First-principles data

| Formula | Space group | System | Theory | Remark | Result |
|---|---|---|---|---|---|
| monoclinic V₂O₃(SeO₄)₂ | C2/c | Co substitutional on vanadium, at the chemical potentials of the host's decomposition phases | r2SCAN with HSE06 band edges | - | formation energy with Fermi level at valence band top (charge +1) -0.39 eV |
| β-Si3N4 | P63/m | Er on Si's site, in the growth that favours it most | r2SCAN with HSE06 band edges | - | formation energy with Fermi level at valence band top (charge 0) 5.05 eV; formation energy with Fermi level at valence band top (charge -1) 5.73 eV |
| triclinic Nb₂O₅ (niobia) | P1 | S substitutional on O, 1a site (0.62, 0.4, 0.85), most favorable growth conditions for the defect | r2SCAN with HSE06 band edges | further charges may be stable | formation energy with Fermi level at valence band top (charge +3) -4.08 eV; formation energy with Fermi level at valence band top (charge +2) -2.90 eV; formation energy with Fermi level at valence band top (charge 0) 1.18 eV |
| BaTeO3 | P21/m | interstitial Ba, in the growth that favours it most | r2SCAN with HSE06 band edges | further charges may be stable | formation energy with Fermi level at valence band top (charge +2) -1.41 eV |
| LiZn(CO3)(OH) | Pmn21 | H vacancy, in the growth that favours it most | r2SCAN with HSE06 band edges | - | formation energy with Fermi level at valence band top (charge +1) 1.63 eV |
| weberite-type Y₃TaO₇ | C222₁ | Ta self-interstitial, optimal growth conditions for forming the defect | r2SCAN with HSE06 band edges | - | formation energy with Fermi level at valence band top (charge +1) 0.34 eV |
| monoclinic Pb₃ZrTi₂O₉ | Cm | Pb on the Zr site, optimal growth conditions for forming the defect | r2SCAN with HSE06 band edges | - | formation energy with Fermi level at valence band top (charge +2) 1.87 eV; formation energy with Fermi level at valence band top (charge 0) 0.88 eV |
| MgCd3O4 | Pmmm | interstitial H, in the growth that favours it most | r2SCAN with HSE06 band edges | - | formation energy with Fermi level at valence band top (charge +1) -0.58 eV; formation energy with Fermi level at valence band top (charge 0) 0.70 eV |